Simulation summary

compound & system & method & remark & initial-state part of the N 1s shift (relative to the same atom without the defect) [eV] & final-state (screening) part of the N 1s shift (relative to the same atom without the defect) [eV] \\
\hline
slab of Al0.25Ga0.75N with Si3N4-covered polar faces & N atom (bonded to 3 Si at 1.66 to 1.76 Å; 5.3 Å from the defect's centre; 5.4 Å into the amorphous Si3N4 from the interface at the metal face (0001) of Al0.25Ga0.75N) at an N vacancy (charge 0; spin moment 1 μB; 3.7 Å into the amorphous Si3N4 from the interface at the N face (000-1) of Al0.25Ga0.75N) in a stack & PBEsol ΔSCF on HSE06 geometries & atoms' shifts narrowly missed their lab check; one small model of the interface; the carrier is trapped on other atoms nearby & 0.10 & -0.01 \\